Calculated properties

Within HSE06-D3(BJ)//r2SCAN+rVV10, the reaction Si-O-H* + Ti(OMe)4 → Si-O-Ti(OMe)3* + MeOH (next cycle's ligand exchange; following O-H* + SiCl4 → O-SiCl3* + HCl and then O-SiCl3* + H2O → O-SiCl2(OH)* + HCl and then O-SiCl2(OH)* + H2O → O-SiCl(OH)2* + HCl and then O-SiCl(OH)2* + H2O → O-Si(OH)3* + HCl; the grafted Si is bonded to one O of the surface) on α-cristobalite SiO₂(101) with a single-silanol surface concentration of 4.9 × 10¹⁴ cm⁻² (simulation box cross-sectional area: 1.63 nm2) (remark: not checked against measurements) is found to have a pre-reaction adsorption energy (negative = energetically favorable) of -1.24 eV, an overall reaction energy ΔE (isolated reactants → isolated products) of -0.63 eV, a reaction energy from separated reactants to separated products at the most favorable site found of -0.77 eV, a pre-desorption reaction energy E_rxn (vs. separated reactants) of -1.28 eV and an energy of desorption of the volatile reaction product of 0.65 eV.